| Formula | Symmetry | Method | Remark | Pugh's ratio B/G | Longitudinal sound velocity [km/s] | Shear-wave speed cs [km/s] | Mean sound speed [km/s] | θD [K] | Minimum lattice thermal conductivity κ_min [W/(m·K)] |
|---|---|---|---|---|---|---|---|---|---|
| Gd2Ni3Si5 | Ibam | DFT-r2SCAN | metallic, and in good metals electrons carry most of the heat | 1.66 | 6.04 | 3.49 | 3.87 | 467 | 1.2 |
| TaRhS4 | Pmn2_1 | r2SCAN+rVV10 | - | 1.91 | 3.65 | 2.03 | 2.26 | 251 | 0.60 |
| K4PbO4 | P-1 | DFT-r2SCAN | - | 2.54 | 3.78 | 1.92 | 2.15 | 233 | 0.56 |
| Mn6NiPt | P4/mmm | DFT-r2SCAN | metallic, and in good metals electrons carry most of the heat | 1.64 | 4.95 | 2.87 | 3.19 | 396 | 1.0 |